## Ca3V2O8 (C2/m)
MVS results
theoretical band gap: 3.93 eV
observed: Ca3V2O8 (R3c): optical gap = 3.5 eV (fundamental absorption boundary, optical absorption)

## β-molybdenum diboride (R-3m, #166), sodium incorporated on the molybdenum sublattice (Na_{Mo}), 1/8 substitution
PBEsol+DMFT results
largest lasting moment of a d shell in the paramagnet: 0.104 μB
largest instantaneous moment of a d shell: 1.730 μB

## CoPdSi (P4/nmm, #129), neutral missing silicon atom (v_{Si}), 24-atom host supercell
r2SCAN+rVV10 results
density of states within about 0.4 eV of the Fermi level: 0.622 states/eV per atom
spin polarisation near the Fermi level: -45.10 %
net spin moment of the cell: 7.774 μB
largest spin moment on one atom: 1.614 μB

## half-Heusler ScNiSb (F-43m, #216), (110)-oriented surface, 12.8 Å thick layer
DFT (PBEsol) results
surface energy: 1.59 J/m²

## ordered ZnS0.1Te0.9 (P1, #1), neutral missing tellurium atom (v_{Te}) (site 5 of 9), 40-site supercell, all Δμ = 0 relative to the elemental phases
MACE-MPA-0 (machine-learned potential) results
defect formation energy: 2.92 eV

## Ti3Cu3S8 (R-3m, #166)
hybrid DFT (HSE06) results
volume: 17.8 Å³ per atom

## PdIn2 (I4/mcm, #140)
MACE-MPA-0 (machine-learned potential) results
elastic constant C44: 22.47 GPa
Poisson's ratio (Hill average): 0.334
longitudinal speed of sound in a polycrystal: 3.387 km/s
transverse speed of sound in a polycrystal: 1.690 km/s
elastic Debye temperature: 204.2 K

## Ba2ZnAsSb (P21/m), (100) surface, 14.9 Å film
HISS results
ionization potential: 3.48 eV

## Ta8W (I4/mmm, #139), neutral hydrogen at an interstitial site (H_{i}), 27-atom host supercell
DFT (r2SCAN) results
largest shift of a host atom: 0.064 Å

## YNi2In (P6_3/mmc, #194), neutral yttrium antisite on the indium site (Y_{In}), 32-atom host supercell
PBEsol+DMFT results
largest lasting moment of a d shell in the paramagnet: 0.068 μB
largest instantaneous moment of a d shell: 0.991 μB

## MgScPd6 (P4/mmm, #123), neutral missing magnesium atom (v_{Mg}), 32-atom host supercell
DFT (r2SCAN) results
mean outward shift of the defect site's first shell of neighbours: -0.018 Å
largest shift of a host atom: 0.022 Å

## Sc2ZrAlSi (P4/mmm)
DFT (PBEsol) results
bulk modulus: 76 GPa